First-principles data

ωB97M-V//ωB97X-D3(BJ) run on the gas-phase oxidative addition Ir(C2H4)(acac) + NH3 → IrH(C2H4)(acac)(NH2), acac: acetylacetonate finished: Eckart κ(T) for the highest transition state at T = 100 °C = 1, Eckart κ(T) for the highest transition state at T = 200 °C = 1, Eckart κ(T) for the highest transition state at T = 300 °C = 1, Eckart κ(T) for the highest transition state at T = 400 °C = 1
HISS run on In substituting for Al near the a-Al2O3/a-InGaZn4O7 interface, 0.9 Å into the amorphous Al2O3 from interface 1, at a site bonded to 4 O, Fermi level at the VBM of amorphous InGaZn4O7, against tetragonal In and fcc Al (remark: one site in one model; a hybrid's energy for a metal is a doubtful reference; not checked against measurements) finished: formation energy of the defect with charge q = 0 = 4.41 eV
TASK run on oxygen vacancy near the a-HfO2/a-In3GaZn2O8 interface, distance to interface 1 = 4.0 Å, in a-In3GaZn2O8, nearest neighbors 3 × In, 1 × Zn (remark: one site in one model; shallow levels aren't counted; the defect moves or rebonds away from this site; a lower structure may be missing) finished: energetically favored charge state with the Fermi level at the top of the valence band of amorphous In3GaZn2O8 = 2 e, most stable charge state when E_F lies at the CBM of a-In3GaZn2O8 = 0.00 e
transition-state theory on rev-vdW-DF2//r2SCAN+rVV10 run on pristine W(110), tetrakis(dimethylamido)hafnium adsorbed on a full inhibitor layer of butylphosphonic acid (bound by BuPO3H2 → PC4H10O3* + ½ H2; 5.4 per nm²), in-plane cell area 1.48 nm², pressure of the gas 10 Pa (remark: not checked against measurements; with estimated vibrations) finished: log10 of the equilibrium fractional coverage by the intact molecule at 250 °C, ignoring reactions = -9.9
r2SCAN+rVV10 run on Ti(OiPr)4 adsorbed on amorphous InGaZnO4 with 6.9 OH per nm², molecular adsorption, coverage 0.43 nm⁻² (remark: not checked against measurements; partly dissociated, with a bond stretched by over 18%; one small patch, and a learned potential made the glass; the surface is metastable, as it has a lower form; a bond of the surface opens) finished: ΔE_ads (negative means binding) = -2.69 eV
PBEsol + Landauer transport run on Mn at the (11-22)[1-100] symmetric tilt grain boundary in hcp Ru, substituting for Ru, 1.06 solute atoms per nm² (remark: the same calculation in r2SCAN missed its lab check on pure metals' clean boundaries; the functionals differ widely on the added resistance; what a magnetic solute adds depends strongly on the functional; may not be converged) finished: spin-up specific resistance = 0.828 fΩ m², RA of the spin-down channel alone = 0.889 fΩ m²
HSE06-D3(BJ)//r2SCAN+rVV10 run on uncovered (110) surface of TiO2 in the rutile structure, ligand transfer O* + NbF5 → O-NbF4* + F*, which hands F to a top Ti atom (originally bonded to 5 O), in-plane supercell area: 1.15 nm2 (remark: not checked against measurements; a higher saddle may lie on the way; sensitive to the slab's thickness) finished: reaction barrier with respect to the adsorbed reactant = 0.01 eV, energy of the transition state relative to the isolated reactants = -1.96 eV, E_a,rev = 0.13 eV, overall barrier (largest rise from any state to a later one) = 0.01 eV
a collision-limit estimate on PBE0-D3(BJ) run on gas-phase reaction La(SMe)3 → La(SMe)2 + SMe (remark: not checked against measurements) finished: log10(k∞,max/s⁻¹) at 200 °C = -21.6, log10(k∞,max/s⁻¹) at 300 °C = -14.4, log10(k∞,max/s⁻¹) at 400 °C = -9.3
DFT (r2SCAN) run on IrO2 (P42/mnm), neutral Ir vacancy, rich limits set by the pure elements or spontaneous vacancies, ignoring other compounds (remark: not checked against measurements) finished: formation energy in the Ir-rich limit = 3.88 eV, formation energy in the O-rich limit = 1.02 eV
DFT (r2SCAN) run on interstitial H2 in amorphous In-Ga-O (In:Ga = 1:1), E_F at the CBM, relative to H2 gas (remark: a learned potential made the glass; not checked against measurements) finished: standard deviation of the formation energy across sites next to voids where H2 remains intact (q = 0) = 0.18 eV
r2SCAN+rVV10 run on Hf0.5Zr0.5O2 in space group Pca2₁ (No. 29), (111) film under -3% biaxial strain, one quasirandom Hf16Zr16O64 supercell, lowest of the unconstrained polarization-reversal paths found, 32 f.u. reversed finished: transition-state cell volume normalized per cation site = 32.36 Å³, computed bandgap (at the transition state) = 4.7 eV
transition-state theory on HSE06-D3(BJ)//r2SCAN+rVV10 run on SiOCH, modeled as methylated amorphous SiO2 with 2.8 Si-CH3 and 1.4 OH per nm², reaction O-H* + Ru(dmbd)(CO)3 → O-Ru(CO)3(dmbd·H)* (Ru(dmbd)(CO)3 = tricarbonyl(2,3-dimethylbutadiene)ruthenium) at a full inhibitor layer of bis(dimethylamino)dimethylsilane (bound by SiMe2(NMe2)2 + H* → SiC4H12N* + C2H7N; 0.7 per nm²), in-plane cell area 1.45 nm², pressure of the gas 10 Pa (remark: not checked against measurements; one patch of a glass that a learned potential made; the product can fall back, so it assumes a further step that takes 1 s; the slab may have a lower form; with estimated vibrations) finished: log10 of the net turnover frequency in s⁻¹ at 150 °C, neglecting competing reactions = -39.7, log10 of the net turnover frequency in s⁻¹ at 250 °C, neglecting competing reactions = -35.0, log10 of the net turnover frequency in s⁻¹ at 350 °C, neglecting competing reactions = -31.9